Calculated properties

HSE predicts that RbK3Zn2As2H2 (Pm) (-3.6% uniaxial strain along [001], other dimensions held) has a theoretical direct band gap of 2.624 eV.
GGA-PBEsol gives TiNb$_2$ (Fd$\bar{3}$m, No. 227) (on the lattice of TiW2) (remark: doubtful) an electrical resistivity at 300 K of 64 μΩ-cm.
r²SCAN predicts that Y$_2$Ir$_3$Ga (R$\bar{3}$m, No. 166) has a ρλ product along [001] of 10.53 10⁻¹⁶ Ω m².
DD-RSH-CAM predicts that Sn$_2$ZrF$_8$ (C2/m, No. 12) (-2.4% biaxial strain in the (001) plane) has a theoretical direct band gap of 6.734 eV.